F₆HgPb₂ in Immm was studied in PET-MAD-S 1.6 (machine-learned potential), where its volume equals 16.2 Å³/atom.
Within DFT (r2SCAN), CrLa₂NiO₆ in R3̄ is found to have a volume of 11.6 Å³/atom.
Al₂InPSb₂ in Imm2 was studied in r2SCAN+D3(BJ)-ATM+SOC, where its volume equals 27.6 Å³/atom.
Al₂InZr in I4̄m2 was studied in PET-MAD-S 1.6 (machine-learned potential), where its volume equals 18.8 Å³/atom.